Q: What does RPBE//rev-vdW-DF2 give for the reaction C2H6* → 2 CH3* on Rh(100) (remark: the reactant is unbound in this method, so this means little)?
A: The forward barrier E_a,fwd, referenced to the adsorbed reactant is 2.02 eV.

Task: estimate the r2SCAN+rVV10//rev-vdW-DF2 result for dissociation of H from adsorbed BH2OC(CH3)(CHC(CH3)(O)), leaving BHOC(CH3)(CHC(CH3)(O))* with H* also adsorbed, at Ru(0001) (remark: the same calculation in rev-vdW-DF2 missed its lab check; a lower, chelated state may have been missed).
Answer: forward barrier E_a,fwd, referenced to the adsorbed reactant 0.03 eV